Q: What does SevenNet-l3i5 (machine-learned potential) give for ordered CdGe0.5Si0.5P2 in I-4 (remark: without LO-TO splitting)?
A: The top zone-centre optical mode is 423 cm-1.

Task: estimate the SevenNet-0 (machine-learned potential) result for Nb2Co8NiTa in P3m1 (remark: without LO-TO splitting).
Answer: top zone-centre optical mode 336 cm-1

Task: estimate the GFN1-xTB (tight binding) result for ordered ZrS1.5Se0.5 in Fmm2 (remark: without LO-TO splitting).
Answer: top zone-centre optical mode 358 cm-1

Task: estimate the PET-OMAD-S+D3(BJ) (machine-learned potential) result for InBr in Cmcm (remark: without LO-TO splitting).
Answer: top zone-centre optical mode 112 cm-1

Q: What does DFT-PBEsol give for Cs2AuP in Cmcm (remark: without LO-TO splitting)?
A: The top zone-centre optical mode is 300 cm-1.

Task: estimate the PET-OMat-S (machine-learned potential) result for Zr5Al2Si3 in R-3m (remark: without LO-TO splitting).
Answer: top zone-centre optical mode 370 cm-1

Task: estimate the MACE-MPA-0 (machine-learned potential) result for Li8SnPbO8 in Amm2 (remark: without LO-TO splitting).
Answer: top zone-centre optical mode 627 cm-1

Q: What does DFT-PBEsol give for Pd3In in Fm-3m (remark: without LO-TO splitting)?
A: The top zone-centre optical mode is 191 cm-1.

Task: estimate the DFT-PBEsol result for UCd2O5 in C2/c (remark: without LO-TO splitting).
Answer: top zone-centre optical mode 705 cm-1

Q: What does MACE-MPA-0 (machine-learned potential) give for Lu6TaO12 in R-3 (remark: without LO-TO splitting)?
A: The top zone-centre optical mode is 730 cm-1.

Q: What does SevenNet-0 (machine-learned potential) give for BaAuSeF in P4/nmm (remark: without LO-TO splitting)?
A: The top zone-centre optical mode is 236 cm-1.

Q: What does PET-OMAD-S (machine-learned potential) give for TiZr5N5 in C2/m (remark: without LO-TO splitting)?
A: The top zone-centre optical mode is 564 cm-1.

Task: estimate the MACE-MPA-0 (machine-learned potential) result for SrIr2SiGe in I4mm (remark: without LO-TO splitting).
Answer: top zone-centre optical mode 326 cm-1

Task: estimate the PET-OMAD-S (machine-learned potential) result for Sr2IrPt3In4 in P-4m2 (remark: without LO-TO splitting).
Answer: top zone-centre optical mode 197 cm-1

Q: What does PET-OMAD-S (machine-learned potential) give for Nb3Mo3SiGe in R3 (remark: without LO-TO splitting)?
A: The top zone-centre optical mode is 297 cm-1.

Task: estimate the PET-OMat-S (machine-learned potential) result for Co3Ga2Ge2 in R-3m (remark: without LO-TO splitting).
Answer: top zone-centre optical mode 259 cm-1